An F atom (bonded to Mo, and to Hf of the surface; one of 2 alike) of intact adsorbed MoF6 on clean (001)-oriented monoclinic HfO$_2$ surface (coverage 0.95 per nm²) was studied in PBEsol ΔSCF on r2SCAN+rVV10 geometries (remark: its lab check passed, but had no case like this; the surface is metastable, as it has a lower form; partly dissociated, with a bond stretched by over 18%; at best metastable, as a reacted form is lower; a bond of the surface opens), where its core-level F 1s binding energy (from the vacuum level of the adsorbate-free surface, calibrated to one measured line) equals 690.90 eV.